At the r2SCAN+rVV10 level, a free-standing (100) film of 4 cation layers cut from polar orthorhombic (Pca21) Hf0.5Zr0.5O2 (polar axis c, Hf and Zr in alternate planes, bare) (remark: not checked against measurements; it may have no barrier to the lower form; only metastable) shows a mean cation Bader charge in cation layer 1 (counted from the polarization's positive face) of 2.59 e, a mean cation Bader charge in cation layer 2 (counted from the polarization's positive face) of 2.66 e, a mean cation Bader charge in cation layer 3 (counted from the polarization's positive face) of 2.66 e and a mean cation Bader charge in cation layer 4 (counted from the polarization's positive face) of 2.60 e.
At the r2SCAN+rVV10 level, a polar o-phase (Pca21) ZrO<sub>2</sub> (111) film with 5 layers of metal ions and vacuum on both sides (polar along c, both faces bare) (remark: not checked against measurements) shows a mean cation Bader charge in cation layer 1 (counted from the polarization's positive face) of 2.64 e, a mean cation Bader charge in cation layer 2 (counted from the polarization's positive face) of 2.68 e, a mean cation Bader charge in cation layer 3 (counted from the polarization's positive face) of 2.68 e, a mean cation Bader charge in cation layer 4 (counted from the polarization's positive face) of 2.69 e and a mean cation Bader charge in cation layer 5 (counted from the polarization's positive face) of 2.65 e.
At the r2SCAN+rVV10 level, an antipolar o-HfO<sub>2</sub> (001) film (Pbca, freestanding, 6 cation layers thick) (orientation referred to a 10.0 Å × 5.2 Å × 5.0 Å cell, in-plane strain ε<sub>xx</sub> = ε<sub>yy</sub> = -3%, uncovered faces) (remark: not checked against measurements) shows a mean cation Bader charge in cation layer 1 (counted from the surface, mean of both faces) of 2.57 e, a mean cation Bader charge in cation layer 2 (counted from the surface, mean of both faces) of 2.65 e and a mean cation Bader charge in cation layer 3 (counted from the surface, mean of both faces) of 2.65 e.